[HSE] trigonal InAl2N3 in P3m1, at 4.5 GPa: computed E_gap = 2.39 eV
[GGA-PBEsol] trigonal lithium hexafluoroplumbate (Li2PbF6) in P-31m: computed E_gap = 3.13 eV
[PBE0+SOC] tetragonal copper cadmium germanium selenide, -3.6% biaxial strain in the (001) plane, other dimensions held: computed E_gap = 1.72 eV [observed: unstrained Cu2CdGeSe4 (α, stannite type, I-42m): band gap 1.2 eV]
[DFT-LDA] Ga7P3As3Sb in R3m: computed E_gap = 0.00 eV